DFT results

* Ru₂SiB₂ (Cmmm), (061) facet: r²SCAN specific surface energy 0.47 J/m²
* Ge₅Te₄Se (I4/mmm), (110) facet: r2SCAN+rVV10 (remark: perhaps lowered by a distortion) specific surface energy 0.33 J/m²
* Ca2Pd4Ga3 (Cmce), (041) surface: r²SCAN specific surface energy 1.10 J/m²
* Sc₂La₂O (P4/mmm), (111) facet: r2SCAN+rVV10 (remark: perhaps lowered by a distortion) specific surface energy 1.36 J/m²
* Ca2ZrTiGe2O10 (P-1), (110) surface: r²SCAN specific surface energy 0.83 J/m²
* Ga₈Ag₁₆B₈OS₃₁ (P1), (100) facet: r²SCAN specific surface energy 0.32 J/m²
* Ti₂PbO₆ (Pbcn), (110) facet: r²SCAN specific surface energy 1.04 J/m²
* SnGa₂MgN₄ (Pmn2₁), (100) facet: r²SCAN specific surface energy 1.80 J/m²
* Mg2HgZnSe4 (I-42m), (102) surface: r2SCAN+rVV10 specific surface energy 0.53 J/m²
* Ga₂Co₅Sm₂ (R3̄m), (101̄4) facet: r²SCAN specific surface energy 1.57 J/m²
* Pd₁₃Fe₃ (P4/mmm), (113) facet: r²SCAN specific surface energy 1.70 J/m²
* Ra₃GeO₅ (I4/mcm), (111) facet: r²SCAN specific surface energy 0.85 J/m²